{"compound": "CuTe3Y4", "space_group": "Cmmm", "method": "r2SCAN+rVV10", "ε_2^inter(0.5 eV)": 35, "ε_2^inter(0.75 eV)": 29, "ε_2^inter(1 eV)": 20, "ε_2^inter(1.25 eV)": 12, "ε_2^inter(1.5 eV)": 8.3, "ε_2^inter(2 eV)": 5.6}
{"compound": "Al2Cu8Zn", "space_group": "P-1", "method": "DFT (r2SCAN)", "ε_2^inter(0.5 eV)": 55, "ε_2^inter(0.75 eV)": 14, "ε_2^inter(1 eV)": 6.3, "ε_2^inter(1.25 eV)": 3.9, "ε_2^inter(1.5 eV)": 2.9, "ε_2^inter(2 eV)": 2.1}
{"compound": "CuGa4Ni2Y", "space_group": "R-3m", "method": "DFT (r2SCAN)", "ε_2^inter(0.5 eV)": 77, "ε_2^inter(0.75 eV)": 50, "ε_2^inter(1 eV)": 25, "ε_2^inter(1.25 eV)": 17, "ε_2^inter(1.5 eV)": 13, "ε_2^inter(2 eV)": 11}
{"compound": "Ni3GaTe2", "space_group": "P63/mmc", "method": "r2SCAN+rVV10", "ε_2^inter(0.5 eV)": 61, "ε_2^inter(0.75 eV)": 34, "ε_2^inter(1 eV)": 25, "ε_2^inter(1.25 eV)": 20, "ε_2^inter(1.5 eV)": 9.5, "ε_2^inter(2 eV)": 14}
{"compound": "As2Ge2NbTi", "space_group": "P4mm", "method": "DFT (r2SCAN)", "ε_2^inter(3 eV)": 28, "ε_2^inter(5 eV)": 16}
{"compound": "CaGe2Ni4", "space_group": "P42/mnm", "method": "DFT (r2SCAN)", "ε_2^inter(0.5 eV)": 67, "ε_2^inter(0.75 eV)": 42, "ε_2^inter(1 eV)": 35, "ε_2^inter(1.25 eV)": 38, "ε_2^inter(1.5 eV)": 29, "ε_2^inter(2 eV)": 16}
{"compound": "Zr5Sb3N", "space_group": "P63/mcm", "method": "DFT (r2SCAN)", "ε_2^inter(3 eV)": 13, "ε_2^inter(5 eV)": 11}
{"compound": "GeNi7", "space_group": "P-6m2", "method": "DFT (r2SCAN)", "ε_2^inter(3 eV)": 11, "ε_2^inter(5 eV)": 6.8}